manganese telluride (MnTe) (P63/mmc), at 1 gigapascals by DFT (LDA) → magnetic moment 0.0 μB per atom
silver chromium sulfide (AgCrS2) (R3m), uniaxial strain ε = +1% along [0001] by DFT-r2SCAN → magnetic moment 0.8 μB per atom